crystal	symmetry	theory	result
Zr8FeIr3	C222	r2SCAN	Zr 4d partial density of states at the Fermi level per eV per Zr atom 0.82; Fe 3d partial density of states at the Fermi level per eV per Fe atom 0.74; Ir 5d partial density of states at the Fermi level per eV per Ir atom 0.31
LaRhTe	P3m1	HSE06	calculated band-gap energy (incl. SOC) 0.00 eV